We ran DFT (r2SCAN) on orthorhombic Al$_3$In$_2$Sb$_5$ [Imm2] and found that its CBM effective mass is 0.07 m0.

When the (100) surface of RuP [Pnma] (8.2 Å film) is calculated with DFT-PBEsol, the surface energy is 2.49 J m⁻².

When the (0001) surface of hexagonal Mo$_3$Te$_3$Tl [P6$_3$/m] (film 11.4 angstroms in thickness) is calculated with MACE-MPA-0 (machine-learned potential), the surface energy is 0.64 J m⁻².

When monoclinic LaYO$_3$ (lanthanum yttriate) [C2/m] is calculated with MACE-MPA-0 (machine-learned potential), the cell volume per atom is 15.2 Å3/atom.